Calculated properties

According to transition-state theory with Eckart tunneling on PBE0-D3(BJ)//ωB97X-D3(BJ), the gas-phase reaction between SiCl(CH3)3 and SiCl3 yielding Si(CH3)3 and SiCl4 by abstraction has a log₁₀ of the rate coefficient in cm³ molecule⁻¹ s⁻¹ at 100 °C in the high-pressure limit of -25.7, a log₁₀ of the rate coefficient in cm³ molecule⁻¹ s⁻¹ at 200 °C in the high-pressure limit of -23.4, a log₁₀ of the rate coefficient in cm³ molecule⁻¹ s⁻¹ at 300 °C in the high-pressure limit of -21.9 and a log₁₀ of the rate coefficient in cm³ molecule⁻¹ s⁻¹ at 400 °C in the high-pressure limit of -20.8.

According to transition-state theory with Eckart tunneling on ωB97M-V//ωB97X-D3(BJ), the gas-phase ligand exchange Sc(Me-amd)Cp2 + Si2H6 → ScHCp2 + CH3NC(CH3)N(CH3)SiH2SiH3 (Me-amd: N,N'-dimethylacetamidinate) (remark: not checked against measurements) has a log₁₀ of the rate coefficient in cm³ molecule⁻¹ s⁻¹ at 100 °C in the high-pressure limit of -28.5, a log₁₀ of the rate coefficient in cm³ molecule⁻¹ s⁻¹ at 200 °C in the high-pressure limit of -24.4, a log₁₀ of the rate coefficient in cm³ molecule⁻¹ s⁻¹ at 300 °C in the high-pressure limit of -22.7 and a log₁₀ of the rate coefficient in cm³ molecule⁻¹ s⁻¹ at 400 °C in the high-pressure limit of -21.7.

According to transition-state theory with Eckart tunneling on CCSD(T)//ωB97X-D3(BJ), the ligand-exchange pathway from GaH2F + SiH4 to GaH3 + SiH3F in the gas phase (remark: not checked against measurements; its basis overbinds saddles with such heavy atoms, so the barrier is probably too low) has a log₁₀ of the rate coefficient in cm³ molecule⁻¹ s⁻¹ at 100 °C in the high-pressure limit of -16.5, a log₁₀ of the rate coefficient in cm³ molecule⁻¹ s⁻¹ at 200 °C in the high-pressure limit of -15.7, a log₁₀ of the rate coefficient in cm³ molecule⁻¹ s⁻¹ at 300 °C in the high-pressure limit of -15.1 and a log₁₀ of the rate coefficient in cm³ molecule⁻¹ s⁻¹ at 400 °C in the high-pressure limit of -14.7.

According to transition-state theory with Eckart tunneling on r²SCAN-D4//ωB97X-D3(BJ), the gas-phase reaction HfCl4 + SiH3OSiOSiH3 → Hf(SiCl(OSiH3)2)Cl3 (second reactant: a molecular model of a twofold Si, which is a silylene; surface modeled: silica) (remark: not checked against measurements; overstated, as the saddle lies below the reactants) has a log₁₀ of the rate coefficient in cm³ molecule⁻¹ s⁻¹ at 300 °C in the high-pressure limit of -10.7.

According to transition-state theory with Eckart tunneling on PW6B95-D3(BJ)//ωB97X-D3(BJ), the gas-phase ligand exchange Mo(CH2CHCH2)Cp(CO)2 + TiCl4 → MoCpCl(CO)2 + Ti(CH2CHCH2)Cl3 (remark: not checked against measurements) has a log₁₀ of the rate coefficient in cm³ molecule⁻¹ s⁻¹ at 100 °C in the high-pressure limit of -34.3, a log₁₀ of the rate coefficient in cm³ molecule⁻¹ s⁻¹ at 200 °C in the high-pressure limit of -30.2, a log₁₀ of the rate coefficient in cm³ molecule⁻¹ s⁻¹ at 300 °C in the high-pressure limit of -27.6 and a log₁₀ of the rate coefficient in cm³ molecule⁻¹ s⁻¹ at 400 °C in the high-pressure limit of -25.7.

At the transition-state theory with Eckart tunneling on PBE0-D3(BJ)//ωB97X-D3(BJ) level, the gas-phase protolysis MoF5 + (CH3)2NNH2 → Mo(CH3N(CH3)NH)F4 + HF (remark: the same calculation in ωB97M-V missed its lab check on rates; overstated, as the saddle lies below the reactants) shows a log₁₀ of the rate coefficient in cm³ molecule⁻¹ s⁻¹ at 100 °C in the high-pressure limit of -9.5, a log₁₀ of the rate coefficient in cm³ molecule⁻¹ s⁻¹ at 200 °C in the high-pressure limit of -9.6, a log₁₀ of the rate coefficient in cm³ molecule⁻¹ s⁻¹ at 300 °C in the high-pressure limit of -10.2 and a log₁₀ of the rate coefficient in cm³ molecule⁻¹ s⁻¹ at 400 °C in the high-pressure limit of -11.0.

According to transition-state theory with Eckart tunneling on CCSD(T)//ωB97X-D3(BJ), the gas-phase reaction SiH2I2 + PH3 → PH2SiH2I + HI (remark: the same calculation in ωB97M-V missed its lab check on rates; its basis overbinds saddles with such heavy atoms, so the barrier is probably too low) has a log₁₀ of the rate coefficient in cm³ molecule⁻¹ s⁻¹ at 100 °C in the high-pressure limit of -29.3, a log₁₀ of the rate coefficient in cm³ molecule⁻¹ s⁻¹ at 200 °C in the high-pressure limit of -25.9, a log₁₀ of the rate coefficient in cm³ molecule⁻¹ s⁻¹ at 300 °C in the high-pressure limit of -23.7 and a log₁₀ of the rate coefficient in cm³ molecule⁻¹ s⁻¹ at 400 °C in the high-pressure limit of -22.0.

At the transition-state theory with Eckart tunneling on PW6B95-D3(BJ)//ωB97X-D3(BJ) level, the gas-phase oxidative addition CuCp + SiH2Cl2 → Cu(SiH2Cl)CpCl (remark: the same calculation in ωB97M-V missed its lab check on rates; overstated, as the saddle lies below the reactants; may be far slower at low pressure) shows a log₁₀ of the rate coefficient in cm³ molecule⁻¹ s⁻¹ at 100 °C in the high-pressure limit of -9.6, a log₁₀ of the rate coefficient in cm³ molecule⁻¹ s⁻¹ at 200 °C in the high-pressure limit of -10.0, a log₁₀ of the rate coefficient in cm³ molecule⁻¹ s⁻¹ at 300 °C in the high-pressure limit of -10.7 and a log₁₀ of the rate coefficient in cm³ molecule⁻¹ s⁻¹ at 400 °C in the high-pressure limit of -11.2.

According to transition-state theory with Eckart tunneling on PBE0-D3(BJ)//ωB97X-D3(BJ), the ligand-exchange pathway from HfI4 + SiH2Cl2 to HfHI3 + SiHCl2I in the gas phase (remark: not checked against measurements) has a log₁₀ of the rate coefficient in cm³ molecule⁻¹ s⁻¹ at 100 °C in the high-pressure limit of -27.6, a log₁₀ of the rate coefficient in cm³ molecule⁻¹ s⁻¹ at 200 °C in the high-pressure limit of -24.9, a log₁₀ of the rate coefficient in cm³ molecule⁻¹ s⁻¹ at 300 °C in the high-pressure limit of -23.2 and a log₁₀ of the rate coefficient in cm³ molecule⁻¹ s⁻¹ at 400 °C in the high-pressure limit of -21.9.

At the transition-state theory with Eckart tunneling on ωB97M-V//ωB97X-D3(BJ) level, the ligand-exchange pathway from MoO(CH3)3Cl + Al(CH3)3 to MoO(CH3)4 + Al(CH3)2Cl in the gas phase (remark: not checked against measurements; a lower saddle may exist; overstated, as the saddle lies below the reactants) shows a log₁₀ of the rate coefficient in cm³ molecule⁻¹ s⁻¹ at 100 °C in the high-pressure limit of -12.8, a log₁₀ of the rate coefficient in cm³ molecule⁻¹ s⁻¹ at 200 °C in the high-pressure limit of -13.3, a log₁₀ of the rate coefficient in cm³ molecule⁻¹ s⁻¹ at 300 °C in the high-pressure limit of -13.7 and a log₁₀ of the rate coefficient in cm³ molecule⁻¹ s⁻¹ at 400 °C in the high-pressure limit of -13.9.

At the transition-state theory with Eckart tunneling on ωB97M-V//ωB97X-D3(BJ) level, the gas-phase oxidative addition Rh(EtCp)(CO) + CH3OH → RhH(CH3O)(EtCp)(CO) (remark: this method missed its lab check on rates; may be far slower at low pressure) shows a log₁₀ of the rate coefficient in cm³ molecule⁻¹ s⁻¹ at 100 °C in the high-pressure limit of -16.7, a log₁₀ of the rate coefficient in cm³ molecule⁻¹ s⁻¹ at 200 °C in the high-pressure limit of -16.4, a log₁₀ of the rate coefficient in cm³ molecule⁻¹ s⁻¹ at 300 °C in the high-pressure limit of -16.2 and a log₁₀ of the rate coefficient in cm³ molecule⁻¹ s⁻¹ at 400 °C in the high-pressure limit of -16.0.

According to transition-state theory with Eckart tunneling on CCSD(T)//ωB97X-D3(BJ), the gas-phase reaction Ga(CH3)2F + HF → Ga(CH3)F2 + CH4 (remark: the same calculation in ωB97M-V missed its lab check on rates; its basis overbinds saddles with such heavy atoms, so the barrier is probably too low) has a log₁₀ of the rate coefficient in cm³ molecule⁻¹ s⁻¹ at 100 °C in the high-pressure limit of -18.3, a log₁₀ of the rate coefficient in cm³ molecule⁻¹ s⁻¹ at 200 °C in the high-pressure limit of -17.2, a log₁₀ of the rate coefficient in cm³ molecule⁻¹ s⁻¹ at 300 °C in the high-pressure limit of -16.4 and a log₁₀ of the rate coefficient in cm³ molecule⁻¹ s⁻¹ at 400 °C in the high-pressure limit of -15.9.

At the transition-state theory with Eckart tunneling on PBE0-D3(BJ)//ωB97X-D3(BJ) level, the gas-phase ligand exchange SiH(N(CH3)2)3 + AlCl3 → SiCl(N(CH3)2)3 + AlHCl2 (remark: not checked against measurements; the pair may be trapped as a complex) shows a log₁₀ of the rate coefficient in cm³ molecule⁻¹ s⁻¹ at 100 °C in the high-pressure limit of -17.7, a log₁₀ of the rate coefficient in cm³ molecule⁻¹ s⁻¹ at 200 °C in the high-pressure limit of -17.3, a log₁₀ of the rate coefficient in cm³ molecule⁻¹ s⁻¹ at 300 °C in the high-pressure limit of -17.0 and a log₁₀ of the rate coefficient in cm³ molecule⁻¹ s⁻¹ at 400 °C in the high-pressure limit of -16.8.

At the transition-state theory with Eckart tunneling on r²SCAN-D4//ωB97X-D3(BJ) level, the gas-phase ligand exchange NbH3Cp2 + AlH3 → NbH4Cp + AlH2Cp (remark: not checked against measurements; in ωB97M-V at 300 °C it's limited by the products' separation, so only an upper bound) shows a log₁₀ of the rate coefficient in cm³ molecule⁻¹ s⁻¹ at 100 °C in the high-pressure limit of -35.8, a log₁₀ of the rate coefficient in cm³ molecule⁻¹ s⁻¹ at 200 °C in the high-pressure limit of -29.4, a log₁₀ of the rate coefficient in cm³ molecule⁻¹ s⁻¹ at 300 °C in the high-pressure limit of -25.2 and a log₁₀ of the rate coefficient in cm³ molecule⁻¹ s⁻¹ at 400 °C in the high-pressure limit of -22.2.

According to transition-state theory with Eckart tunneling on PBE0-D3(BJ)//ωB97X-D3(BJ), the gas-phase exchange PtH(CH3)(cod) + BH3 = PtH2(cod) + BH2CH3 (cod: 1,5-cyclooctadiene) (remark: not checked against measurements; overstated, as the saddle lies below the reactants) has a log₁₀ of the rate coefficient in cm³ molecule⁻¹ s⁻¹ at 100 °C in the high-pressure limit of -10.7, a log₁₀ of the rate coefficient in cm³ molecule⁻¹ s⁻¹ at 200 °C in the high-pressure limit of -11.4, a log₁₀ of the rate coefficient in cm³ molecule⁻¹ s⁻¹ at 300 °C in the high-pressure limit of -11.8 and a log₁₀ of the rate coefficient in cm³ molecule⁻¹ s⁻¹ at 400 °C in the high-pressure limit of -12.0.

According to transition-state theory with Eckart tunneling on ωB97M-V//ωB97X-D3(BJ), the ligand-exchange pathway from WH2Br3 + AlH3 to WH3Br2 + AlH2Br in the gas phase (remark: not checked against measurements; in ωB97M-V at 300 °C it's limited by collisions, so only an upper bound; overstated, as the saddle lies below the reactants; the pair may be trapped as a complex; strong spin-orbit coupling is left out) has a log₁₀ of the rate coefficient in cm³ molecule⁻¹ s⁻¹ at 100 °C in the high-pressure limit of -9.4, a log₁₀ of the rate coefficient in cm³ molecule⁻¹ s⁻¹ at 200 °C in the high-pressure limit of -9.3, a log₁₀ of the rate coefficient in cm³ molecule⁻¹ s⁻¹ at 300 °C in the high-pressure limit of -9.3 and a log₁₀ of the rate coefficient in cm³ molecule⁻¹ s⁻¹ at 400 °C in the high-pressure limit of -9.3.

At the transition-state theory with Eckart tunneling on CCSD(T)//ωB97X-D3(BJ) level, the gas-phase reaction W(NH2)Cl4 + NH3 → W(NH2)2Cl3 + HCl (remark: the same calculation in ωB97M-V missed its lab check on rates; strong spin-orbit coupling is left out; its basis overbinds saddles with such heavy atoms, so the barrier is probably too low) shows a log₁₀ of the rate coefficient in cm³ molecule⁻¹ s⁻¹ at 100 °C in the high-pressure limit of -17.2, a log₁₀ of the rate coefficient in cm³ molecule⁻¹ s⁻¹ at 200 °C in the high-pressure limit of -16.5, a log₁₀ of the rate coefficient in cm³ molecule⁻¹ s⁻¹ at 300 °C in the high-pressure limit of -15.9 and a log₁₀ of the rate coefficient in cm³ molecule⁻¹ s⁻¹ at 400 °C in the high-pressure limit of -15.5.

According to transition-state theory with Eckart tunneling on ωB97M-V//ωB97X-D3(BJ), the gas-phase insertion RhH(CO)4 + SiCl2 → Rh(SiHCl2)(CO)4 (remark: this method missed its lab check on rates; may be far slower at low pressure) has a log₁₀ of the rate coefficient in cm³ molecule⁻¹ s⁻¹ at 100 °C in the high-pressure limit of -24.9, a log₁₀ of the rate coefficient in cm³ molecule⁻¹ s⁻¹ at 200 °C in the high-pressure limit of -22.8, a log₁₀ of the rate coefficient in cm³ molecule⁻¹ s⁻¹ at 300 °C in the high-pressure limit of -21.4 and a log₁₀ of the rate coefficient in cm³ molecule⁻¹ s⁻¹ at 400 °C in the high-pressure limit of -20.4.

According to transition-state theory with Eckart tunneling on CCSD(T)//ωB97X-D3(BJ), the gas-phase protolysis MoH3Cl + H2 → MoH4 + HCl (remark: the same calculation in ωB97M-V missed its lab check on rates; its basis overbinds saddles with such heavy atoms, so the barrier is probably too low) has a log₁₀ of the rate coefficient in cm³ molecule⁻¹ s⁻¹ at 100 °C in the high-pressure limit of -30.0, a log₁₀ of the rate coefficient in cm³ molecule⁻¹ s⁻¹ at 200 °C in the high-pressure limit of -25.6, a log₁₀ of the rate coefficient in cm³ molecule⁻¹ s⁻¹ at 300 °C in the high-pressure limit of -22.8 and a log₁₀ of the rate coefficient in cm³ molecule⁻¹ s⁻¹ at 400 °C in the high-pressure limit of -20.9.

According to transition-state theory with Eckart tunneling on ωB97M-V//ωB97X-D3(BJ), the gas-phase ligand exchange MoH(O)2I + SiH4 → MoH2(O)2 + SiH3I (remark: not checked against measurements) has a log₁₀ of the rate coefficient in cm³ molecule⁻¹ s⁻¹ at 100 °C in the high-pressure limit of -25.4, a log₁₀ of the rate coefficient in cm³ molecule⁻¹ s⁻¹ at 200 °C in the high-pressure limit of -22.8, a log₁₀ of the rate coefficient in cm³ molecule⁻¹ s⁻¹ at 300 °C in the high-pressure limit of -21.2 and a log₁₀ of the rate coefficient in cm³ molecule⁻¹ s⁻¹ at 400 °C in the high-pressure limit of -19.9.

At the transition-state theory with Eckart tunneling on CCSD(T)//ωB97X-D3(BJ) level, the gas-phase protolysis GeH4 + H2O2 → GeH3OOH + H2 (remark: the same calculation in ωB97M-V missed its lab check on rates; its basis overbinds saddles with such heavy atoms, so the barrier is probably too low) shows a log₁₀ of the rate coefficient in cm³ molecule⁻¹ s⁻¹ at 100 °C in the high-pressure limit of -38.6, a log₁₀ of the rate coefficient in cm³ molecule⁻¹ s⁻¹ at 200 °C in the high-pressure limit of -33.1, a log₁₀ of the rate coefficient in cm³ molecule⁻¹ s⁻¹ at 300 °C in the high-pressure limit of -29.5 and a log₁₀ of the rate coefficient in cm³ molecule⁻¹ s⁻¹ at 400 °C in the high-pressure limit of -26.9.

According to transition-state theory with Eckart tunneling on PW6B95-D3(BJ)//ωB97X-D3(BJ), the ligand-exchange pathway from ReF6 + AlH3 to ReHF5 + AlH2F in the gas phase (remark: not checked against measurements; overstated, as the saddle lies below the reactants; strong spin-orbit coupling is left out) has a log₁₀ of the rate coefficient in cm³ molecule⁻¹ s⁻¹ at 100 °C in the high-pressure limit of -12.4, a log₁₀ of the rate coefficient in cm³ molecule⁻¹ s⁻¹ at 200 °C in the high-pressure limit of -12.6, a log₁₀ of the rate coefficient in cm³ molecule⁻¹ s⁻¹ at 300 °C in the high-pressure limit of -12.7 and a log₁₀ of the rate coefficient in cm³ molecule⁻¹ s⁻¹ at 400 °C in the high-pressure limit of -12.7.

According to transition-state theory with Eckart tunneling on r²SCAN-D4//ωB97X-D3(BJ), the gas-phase abstraction Ti(CH3CH(CH3)O)4 + CH3 → Ti(CH3CH(CH2)O)(CH3CH(CH3)O)3 + CH4 (remark: not checked against measurements) has a log₁₀ of the rate coefficient in cm³ molecule⁻¹ s⁻¹ at 100 °C in the high-pressure limit of -18.2, a log₁₀ of the rate coefficient in cm³ molecule⁻¹ s⁻¹ at 200 °C in the high-pressure limit of -17.4, a log₁₀ of the rate coefficient in cm³ molecule⁻¹ s⁻¹ at 300 °C in the high-pressure limit of -16.8 and a log₁₀ of the rate coefficient in cm³ molecule⁻¹ s⁻¹ at 400 °C in the high-pressure limit of -16.3.

At the transition-state theory with Eckart tunneling on PBE0-D3(BJ)//ωB97X-D3(BJ) level, Co(CH2CHCH2)(CO)2 + CH3CH2I → Co(CH2CHCH2)(C2H5)I(CO)2 (gas phase, oxidative addition) (remark: the same calculation in ωB97M-V missed its lab check on rates; may be far slower at low pressure; backside and radical paths weren't searched) shows a log₁₀ of the rate coefficient in cm³ molecule⁻¹ s⁻¹ at 100 °C in the high-pressure limit of -31.6, a log₁₀ of the rate coefficient in cm³ molecule⁻¹ s⁻¹ at 200 °C in the high-pressure limit of -28.2, a log₁₀ of the rate coefficient in cm³ molecule⁻¹ s⁻¹ at 300 °C in the high-pressure limit of -26.0 and a log₁₀ of the rate coefficient in cm³ molecule⁻¹ s⁻¹ at 400 °C in the high-pressure limit of -24.3.